Within PBEsol, the (010) face of orthorhombic La₃Pt₂NiZnSn₂ (space group Amm2, orthorhombic) (12.9 Å film) is found to have a vacuum work function of 2.75 eV.

Within WC, the (110) surface of LaYRuCu (space group F-43m) (7.3 Å film) is found to have a vacuum work function of 2.64 eV.